Simulation summary

r2SCAN meta-GGA gives As on Ge's site next to As on Ge's site in rutile GeO2 (P42/mnm) (charge 0, atom: As with 6 O at 1.77 to 1.89 Å, part of the defect) a ground-state q_Bader(As) of 2.79 e.
r2SCAN meta-GGA gives As_Ga in gallium phosphide (GaP) (charge +2, atom: As with 4 P at 2.35 Å, part of the defect) (remark: metastable, as the same atoms form a lower defect) a ground-state q_Bader(As) of 0.25 e.